- amorphous SiO2 with 4.1 OH per nm², (cyclopentadienyl)trimethoxohafnium adsorbed on a full inhibitor layer of bis(dimethylamino)dimethylsilane (bound by SiMe2(NMe2)2 + H* → SiC4H12N* + C2H7N; 2.1 per nm²), less one molecule per cell,, 1.45 nm² cell, gas at 10 Pa: transition-state theory on r²SCAN+rVV10 (remark: not checked against measurements; one patch of a glass that a learned potential made; the reference layer relaxed to a lower form; the slab has a lower form; with estimated vibrations) base-10 logarithm of the equilibrium fractional coverage of the intact adsorbate at 250 °C, without reactions -6.8